Hf4TiW (Amm2); HISS; volume 20.7 Å³/atom